Calculated properties

Interstitial Ni in zinc-blende CdS (F-43m) was studied in HSE06 (remark: a lower state may be missing; a further charge may be stable; this method missed its lab check), where its most positive stable charge equals 2 e and its lowest stable charge state q equals 0.00 e. Within CCSD(T)//ωB97X-D3(BJ), the gas-phase silylation reaction CuI + SiHCl3 → Cu(SiCl3) + HI (remark: not checked against measurements; the saddle lies below the separated products; its basis overbinds saddles with such heavy atoms, so the barrier is probably too low) is found to have a H(TS) − H(separated reactants) at 298 K on the singlet (S = 0) surface of 61.5 kJ mol⁻¹. Within r2SCAN on HSE06 geometries, Se(O) in α-Al2O3 (R-3c, no. 167) (charge +1, spin 1/2, about C2 symmetry, nucleus: Al with 5 O at 1.76 to 2.12 Å and 1 Se at 2.33 Å, 2.33 Å from the atom with the most spin, mean of 2 alike) (remark: this charge is never the stable one; the isotropic part lacks core polarization) is found to have an isotropic component of the aluminum-27 hyperfine interaction of 10.1 MHz and a ²⁷Al dipolar hyperfine coupling b (A∥ = a_iso + 2b) of 3.30 MHz. The reaction N-SiH2(NHtBu)* + NH2 → N-SiH(NHtBu)* + NH3 (hydrogen abstraction by a radical; following N-H* + SiH2(NHtBu)2 → N-SiH2(NHtBu)* + tBuNH2; the grafted Si is bonded to one NH of the surface) on β-Si3N4(0001) functionalized with 6.0 NH2 and 6.0 NH per square nanometer (1.50 nm² supercell) was studied in RPBE//r2SCAN+rVV10 (remark: not checked against measurements), where its reaction energy after byproduct desorption, relative to the separated reactants equals -0.91 eV, its reaction energy from separated reactants to separated products at the most favorable site found equals -1.15 eV, its reaction energy from isolated reactants to adsorbed products (before desorption) equals -0.91 eV and its desorption energy of the gas-phase product equals -0.01 eV. Within harmonic transition-state theory on optB88-vdW//rev-vdW-DF2, the reaction Ru(EtCp)(dmpd)* + O* → Ru(CH3C(CH2)CHC(CH2)CH2)(EtCp)* + OH* on Ru(10-15) precovered with 5.9 O per nm² (1.69 nm² cell, dmpd: 2,4-dimethylpentadienyl) (remark: the same calculation in rev-vdW-DF2 missed its lab check on clean surfaces' barriers; the layer rearranges into a higher form than its reference, and a lower one may exist; the barrier may be far too high, as the path may not begin at the reactant's lowest pose; the search may have missed a lower arrangement of the layer; may be too fast, as any rise to the separated fragments isn't counted) is found to have a lg(kf/s⁻¹) at 200 °C, site-normalised, unit coverages of -12.8, a lg(kf/s⁻¹) at 300 °C, site-normalised, unit coverages of -8.5 and a lg(kf/s⁻¹) at 400 °C, site-normalised, unit coverages of -5.5. oxygen interstitial near the heterointerface of an amorphous HfO2 film on amorphous SiO2 (1.0 Å into the amorphous HfO2 from interface 2, bonded to 2 Hf + 1 O at charge +2, bonded to 2 Hf + 1 Si at charge -2, Fermi level at the VBM of amorphous HfO2, against O2 molecules) was studied in HISS (remark: one site in one model; not checked against measurements), where its formation energy of the defect with charge q = +2 equals -2.57 eV and its formation energy of the defect with charge q = +1 equals -0.42 eV. Within DD-r2SCAN, Os(Al) in wurtzite AlN (P6_3mc, no. 186) (net spin moment: 0 μB for charge +1, 1 μB for charge 0) is found to have a configuration-coordinate difference ΔQ between the q = +1 and q = 0 equilibrium geometries of 1.42 amu^½ Å and a largest atom displacement on changing charge state, +1/0 of 0.14 Å. An H atom (neighbours Ga at 1.69 Å (which has 3 O), Ga at 1.74 Å (3 O); nearest O at 2.60 and 2.63 Å) at an O vacancy holding one H (charge 0; as H on metal; the missing O was bonded to 2 Ga and 1 Zn; nearest metals Ga at 1.8 Å, Ga at 1.8 Å, Zn at 2.2 Å, Ga at 3.0 Å and Zn at 3.1 Å) in amorphous Ga-Zn-O with Ga:Zn = 2:1 was studied in HSE06 on r2SCAN geometries (remark: a learned potential made the glass; this form is never the stable one in HSE06), where its local s spin magnetization inside the PAW sphere equals 0.000 electrons. The band of the bend of NH bonded to Mo and N (mixed with the rock of NH2 bonded to N; the higher in wavenumber of 2 such; one mode per cell) at the reacting site after the step O-MoCl4* + N2H4 → O-MoCl3(NHNH2)* + HCl (earlier: MoCl5 binds at O-H and loses Cl as HCl) on SiO2(101) (α-cristobalite, 4.9 single silanols/nm²) (cell area 1.6 nm²) was studied in rev-vdW-DF2 (remark: not checked against measurements; the product may have lower forms), where its IR intensity per cell with the field normal to the surface equals 0.0 km/mol. Within r2SCAN+rVV10, the reaction SiH3CH3(g) → SiH3* + CH3* (dissociative adsorption) at two top atoms that face each other across a trough (bare Si and bare Si) on otherwise H-terminated Si(110) (1.25 nm² surface cell) is found to have a Si-Si bond length of the newly formed bond in the product of 2.35 Å and an interatomic distance of the newly created C-Si bond in the reaction product of 1.89 Å. A neutral Sb atom on N's site in clean AlN(000-1)-(2×2) surface with Al adatoms (1.00 nm² surface cell) was studied in r2SCAN+rVV10 (remark: includes a rearrangement of the surface), where its Bader charge of the Sb atom (in the top atomic layer (a site that bears an adatom)) equals -1.89 e, its Bader charge of the Sb atom (in the top atomic layer (a threefold site)) equals -1.59 e and its Bader charge of the Sb atom in the third atomic layer equals -2.05 e. Within PBEsol on r2SCAN geometries, interstitial V in MoP (P-6m2) (remark: not checked against measurements) is found to have a heat of solution of V from bulk vanadium of 5.13 eV.